First-principles data

At the B3LYP+SOC level, MgCd$_{2}$HgS$_{4}$ (I$\bar{4}$2m) shows a theoretical minimum direct band gap of 2.434 eV. According to SCAN, Y$_{2}$In$_{3}$Ga$_{3}$N$_{8}$ (P3m1) has a theoretical minimum direct band gap of 0.834 eV. At the HSE06 hybrid DFT level, MgZrSe$_{2}$ (P6$_{3}$/mmc) shows a theoretical minimum direct band gap of 1.290 eV. According to DFT-LDA, ordered Cs$_{0.25}$Rb$_{0.75}$Br$_{2}$ (Cm) has a theoretical minimum direct band gap of 1.844 eV. According to r2SCAN meta-GGA, AlNbO$_{4}$ (I$\bar{4}$m2) has a theoretical minimum direct band gap of 2.253 eV. According to HISS, ordered Sn$_{0.8}$Ge$_{0.2}$Te (I4) has a theoretical minimum direct band gap of 0.865 eV and a direction-averaged hole mass m$_{h}$ (harmonic mean) of 0.112 m0. At the HSE06 hybrid DFT level, Au2CdSiTe4 (I-42m) shows a theoretical minimum direct band gap of 0.342 eV. At the r2SCANh level, FrNa$_{2}$AsS$_{4}$ (I$\bar{4}$2m) ((100) plane strained biaxially by +1.5%) shows a theoretical minimum direct band gap of 3.224 eV.